Calculated properties

Within PBEsol on r2SCAN+rVV10 geometries, a freestanding (111)-oriented HfO2 thin film 6 cation layers thick, cut from the ferroelectric orthorhombic Pca2_1 phase (P along c, +P face capped with 1 OH⁻ and −P face with 1 H⁺, 2 Y substituting Hf plus 1 O vacancy per 45 Å² cell, dopants in the top cation layer of the +P face) (remark: not checked against measurements; includes a lasting rearrangement of the host) is found to have a solution energy E_sol with respect to C-type Y2O3 and monoclinic HfO2 of -0.841 eV per Y.